## hydroxylated α-cristobalite SiO2(101) (single silanols, 4.9 OH/nm²), band of the torsion of OH bonded to Si (mixed with the motion of the slab's own bonds; the highest in wavenumber of 3 such; one mode per cell) at the reacting site after the step Si-O-H* + HfCl4 → Si-O-HfCl3* + HCl (earlier: SiCl4 binds at O-H and loses Cl as HCl, then H2O replaces the grafted group's Cl with OH, releasing HCl (three times)), computational cell 1.6 nm² in area
rev-vdW-DF2 results
remark: such values missed their lab check in r2SCAN+rVV10; the product may have lower forms; less sure, as it couples to atoms that were held
harmonic frequency: 767 cm-1

## 4H-silicon carbide, As atom occupying a Si lattice site complexed with a Mg atom occupying a Si lattice site, 4H polytype, charge -1, C1 symmetry, local vibrational mode: the 2nd highest of 5, mostly of atoms other than the defect's Mg, in a phonon gap
PBEsol at r2SCAN's lattice results
remark: its lab check passed, but had no case like this; the structure may be metastable in r2SCAN
harmonic vibrational frequency: 693 cm-1

## H-saturated Si(100)-2×1 (two H per dimer, one on each Si), band of the C-C stretch of CH bonded to two C and Hf (mixed with the bend of CH bonded to two C and Hf; C-C stretch of CH3 bonded to C; the highest in wavenumber of 3 such; 2 modes per cell) at the reacting site after the step Si-H* + Hf(MeCp)2Me(OMe) → Si-Hf(MeCp)2(OMe)* + CH4, computational cell 1.2 nm² in area
rev-vdW-DF2 results
remark: the product may have lower forms
harmonic band position averaged over modes with intensities as weights: 1488 cm-1

## bare GaN(10-10), band of the symmetric N-C stretch of CH3 bonded to N (mixed with the rock of CH3 bonded to N; one mode per cell) at the reacting site after the step SiMe3(NMe2) → SiMe3* + NMe2*, 1.0 nm² cell
rev-vdW-DF2 results
remark: the product may have lower forms
harmonic frequency: 946 cm-1

## 2H-molybdenum(IV) sulfide, Se atom occupying a S lattice site complexed with H at an interstitial site, 2H polytype, at the measured lattice, charge 0, C1 symmetry, local vibrational mode: the 3rd highest of 3, a bend or wag of H across its bond to S
PBEsol results
harmonic vibrational frequency: 447 cm-1

## amorphous InGaZnO4 slab bearing 6.9 OH per square nanometer of surface, band of the O-H stretch of OH bonded to two Zn (mixed with the O-H stretch of OH bonded to Ga and In; one mode per cell) at the reacting site after the step O-H* + O-SiH3* → (O)2SiH2* + H2 (earlier: SiH3(NiPr2) binds at O-H and loses NiPr2 as HNiPr2), computational cell 1.2 nm² in area
PBEsol results
remark: such values missed their lab check in r2SCAN+rVV10; one small patch, and a learned potential made the glass; the product may have lower forms
harmonic frequency: 3649 cm-1

## amorphous HfO2 slab bearing 6.7 OH per square nanometer of surface, band of the symmetric Hf-O stretch of OH bonded to two Hf (mixed with the Hf-O stretch of OH bonded to Hf; one mode per cell) at the reacting site before the step O-H* + MoO2Cl2 → O-MoO2Cl* + HCl, computational cell 1.2 nm² in area
rev-vdW-DF2 results
remark: such values missed their lab check in r2SCAN+rVV10; one small patch, and a learned potential made the glass; less sure, as it couples to atoms that were held
harmonic frequency: 504 cm-1

## zinc-blende InP (F-43m), Mg on In's site next to P on In's site, charge 0, C1 symmetry, local vibrational mode: the 2nd highest of 12 found about its light atoms
HSE06 at r2SCAN's lattice results
remark: further local modes may be missing
vibrational wavenumber in the harmonic approximation using a cell with 64 sites and a single k point: 376 cm-1

## zircon-type hafnium orthosilicate, F atom occupying an O lattice site complexed with Si on the Hf site, charge 0, C1 symmetry, local vibrational mode: the only one, mainly a stretch of Si-F, in a phonon gap
RPBE at r2SCAN's lattice results
remark: its lab check passed, but had no case like this
harmonic vibrational frequency: 797 cm-1

## adsorbate-free Mo(110), band of the Si-C stretch of CH3 bonded to Si (one mode per cell) at the reacting site after the step SiMe3(NMe2) → SiMe3* + NMe2*, computational cell 1.1 nm² in area
rev-vdW-DF2 results
remark: such values missed their lab check in r2SCAN+rVV10; the product may have lower forms
harmonic frequency: 639 cm-1

## β-Si3N4(0001) with 6.0 NH2 and 6.0 NH per nm², band of the scissor of NH2 bonded to Hf (mixed with the scissor of NH2 bonded to Si; one mode per cell) at the reacting site before the step N-Hf(NH2)(NMe2)2* + NH3 → N-Hf(NH2)2(NMe2)* + HNMe2 (earlier: Hf(NMe2)4 binds at N-H and loses NMe2 as HNMe2, then NH3 replaces the grafted group's NMe2 with NH2, releasing HNMe2), 1.5 nm² cell
r2SCAN+rVV10 results
remark: such values missed their lab check in r2SCAN+rVV10
harmonic frequency: 1549 cm-1
harmonic vibrational frequency upon H-to-D isotopic substitution: 1155 cm-1

## zinc blende SiGe, B atom occupying a Si lattice site complexed with a Sb atom occupying a Si lattice site, an ordered alloy, charge 0, Cs symmetry, local vibrational mode: the 2nd highest of 3
RPBE at r2SCAN's lattice results
vibrational wavenumber in the harmonic approximation using a cell with 64 sites and a single k point: 567 cm-1

## CuAu-I ordered InGaAs2 (#115), S atom occupying an As lattice site complexed with H at an interstitial site, In and Ga in alternate (001) planes (the real alloy is mostly random), charge 0, Cs symmetry, local vibrational mode: the 3rd highest of 5, a bend or wag of H across its bond to Ga
RPBE at r2SCAN's lattice results
vibrational wavenumber in the harmonic approximation using a cell with 64 sites and a single k point: 670 cm-1

## HfZrO4 (Pc), Ta on Hf's site next to interstitial H, polar orthorhombic phase, Hf and Zr in alternate (001) planes, charge -1, C1 symmetry, local vibrational mode: the highest of 3, mainly a stretch of Ta-H
HSE06 at r2SCAN's lattice results
harmonic vibrational frequency: 1664 cm-1

## bare Ru(0001), band of the skeletal bend at CH bonded to two C and two Ru (mixed with the skeletal bend at CH bonded to two C and Ru; Ru-C stretch of CH bonded to two C and Ru; one mode per cell) at the reacting site before the step C5H5* → C5H4* + H* (earlier: Cp is adsorbed alone), 1.0 nm² cell
rev-vdW-DF2 results
remark: such values missed their lab check in r2SCAN+rVV10
harmonic frequency: 586 cm-1

## bare rutile SnO2(110), band of the Hf-Cl stretch of Cl bonded to Hf (one mode per cell) at the reacting site after the step HfCl4 → HfCl3* + Cl*, 1.3 nm² cell
PBEsol results
remark: such values missed their lab check in r2SCAN+rVV10; the product may have lower forms
harmonic frequency: 397 cm-1